Simulation summary

When rhombohedral Pt₅Cu₃ [R-3m] is calculated with r2SCAN, the shear modulus is 86.9 GPa, the Young's modulus is 232 GPa, the Poisson ratio is 0.33, the density is 17.2 g/cm³, the hydrostatic bulk modulus is 232 GPa and the universal anisotropy index is 0.55.

When hexagonal LaPdCu [P-6m2] is calculated with r2SCAN, the unscreened plasma energy of free electrons is 4.04 eV, the least unscreened plasma energy over polarisations is 3.43 eV, the lowest plasmon is 9.70 eV, the sunlight absorbed by an opaque piece is 44 %, the daylight through a 10 nm film is 27 % and the width of hyperbolic range is 0.00 eV.